Formula & System & Theory & Remark & lg(k/s⁻¹) at 200 °C & lg(k/s⁻¹) at 300 °C & lg(k/s⁻¹) at 400 °C \\
\hline
H diffusion from a deeper to a shallower site at Si/Ti-terminated TiSi(210) & axes b < c < a, 1.0 H atoms/nm², from its most stable site 2.15 to 4.3 Å deep to that up to 2.15 Å deep, no tunneling & rev-vdW-DF2 + harmonic transition-state theory & not checked against measurements & 5.7 & 7.0 & 8.0 \\